Calculated properties

When TaCuZn2 (P4mm) is calculated with DFT-r2SCAN, the average QTAIM charge of Ta is 0.66 e, the average QTAIM charge of Cu is -0.46 e and the average QTAIM charge of Zn is -0.10 e.

We ran r2SCAN+U on KMnCmWO6 (P2_1) and found that its average QTAIM charge of K is 0.84 e, its average QTAIM charge of Mn is 1.58 e, its average Bader charge of Cm is 2.16 e, its average QTAIM charge of W is 3.15 e and its average QTAIM charge of O is -1.29 e.

We ran DFT-r2SCAN on Zr2NbRh5 (Pbam) and found that its average QTAIM charge of Zr is 1.72 e, its average QTAIM charge of Nb is 1.38 e and its average QTAIM charge of Rh is -0.96 e.

When Co2PuBr8 (C2/m) is calculated with r2SCAN+U+rVV10, the average QTAIM charge of Co is 1.06 e, the average QTAIM charge of Pu is 2.05 e and the average QTAIM charge of Br is -0.52 e.